DFT results

Within PET-OMAD-S (machine-learned potential), Ge4SnSe3Te2 (R3m) is found to have an elastic constant C44 of 31.58 GPa, a Poisson's ratio (Hill average) of 0.267, a longitudinal speed of sound in a polycrystal of 3.445 km/s, a transverse speed of sound in a polycrystal of 1.942 km/s and an elastic Debye temperature of 221.9 K. Within MACE-MPA-0 (machine-learned potential), YNi₃Ag₂ (P6/mmm, no. 191) is found to have an elastic constant C44 of 40.85 GPa, a Poisson's ratio (Hill average) of 0.310, a longitudinal speed of sound in a polycrystal of 4.891 km/s, a transverse speed of sound in a polycrystal of 2.565 km/s and an elastic Debye temperature of 335.8 K. Within SevenNet-0 (machine-learned potential), TiMoRu₃Co₃ (P4̄m2, no. 115) is found to have an elastic constant C44 of 56.10 GPa, a Poisson's ratio (Hill average) of 0.426, a longitudinal speed of sound in a polycrystal of 5.200 km/s, a transverse speed of sound in a polycrystal of 1.864 km/s and an elastic Debye temperature of 268.0 K. Within SevenNet-l3i5 (machine-learned potential), CsRbLi2Se2 (P4mm) is found to have an elastic constant C44 of 10.79 GPa, a Poisson's ratio (Hill average) of 0.241, a longitudinal speed of sound in a polycrystal of 3.024 km/s, a transverse speed of sound in a polycrystal of 1.766 km/s and an elastic Debye temperature of 190.7 K. Within PET-MAD-S 1.6 (machine-learned potential), In₂Al₃P₂As₃ (R3m, no. 160) is found to have an elastic constant C44 of 31.41 GPa, a Poisson's ratio (Hill average) of 0.273, a Vickers hardness (empirical estimate) of 5.366 GPa, a longitudinal speed of sound in a polycrystal of 5.248 km/s, a transverse speed of sound in a polycrystal of 2.934 km/s and an elastic Debye temperature of 337.0 K. Within PET-OMAD-S (machine-learned potential), AgAlTe₂ (P4̄m2, no. 115) is found to have an elastic constant C44 of 21.91 GPa, a Poisson's ratio (Hill average) of 0.348, a longitudinal speed of sound in a polycrystal of 3.608 km/s, a transverse speed of sound in a polycrystal of 1.741 km/s and an elastic Debye temperature of 187.4 K. Within PET-MAD-S 1.6 (machine-learned potential), Na₅BrI₄ (I4/mmm, no. 139) is found to have an elastic constant C44 of 10.14 GPa, a Poisson's ratio (Hill average) of 0.234, a longitudinal speed of sound in a polycrystal of 3.076 km/s, a transverse speed of sound in a polycrystal of 1.812 km/s and an elastic Debye temperature of 188.5 K. BaCaOS (P6₃mc, no. 186) was studied in SevenNet-l3i5 (machine-learned potential), where its elastic constant C44 equals 18.32 GPa, its Poisson's ratio (Hill average) equals 0.340, its longitudinal speed of sound in a polycrystal equals 4.398 km/s, its transverse speed of sound in a polycrystal equals 2.166 km/s and its elastic Debye temperature equals 242.8 K. MgIrAgAl (F4̄3m, no. 216) was studied in GGA-PBEsol, where its elastic constant C44 equals 81.77 GPa, its Drude plasma energy (mean over directions) equals 6.978 eV, its resistivity times mean free path, ρλ (mean over directions) equals 9.590 10⁻¹⁶ Ω m², its Poisson's ratio (Hill average) equals 0.355, its longitudinal speed of sound in a polycrystal equals 4.592 km/s and its transverse speed of sound in a polycrystal equals 2.175 km/s. Within MACE-MPA-0 (machine-learned potential), Ti₂AlCu (P4/mmm, no. 123) (remark: doubtful: the cell is unstable against strain in DFT) is found to have an elastic constant C44 of 100.6 GPa, a Poisson's ratio (Hill average) of 0.308, a longitudinal speed of sound in a polycrystal of 6.031 km/s, a transverse speed of sound in a polycrystal of 3.174 km/s and an elastic Debye temperature of 427.3 K. Within MACE-MPA-0 (machine-learned potential), NbAu₂ (I4/mmm, no. 139) is found to have an elastic constant C44 of 69.10 GPa, a Poisson's ratio (Hill average) of 0.376, a longitudinal speed of sound in a polycrystal of 3.811 km/s, a transverse speed of sound in a polycrystal of 1.697 km/s and an elastic Debye temperature of 218.5 K. Within PET-MAD-S 1.6 (machine-learned potential), Ti₂Ir (I4/mcm, no. 140) (remark: doubtful: the cell is unstable against strain in DFT) is found to have an elastic constant C44 of 18.03 GPa and a Poisson's ratio (Hill average) of 0.418.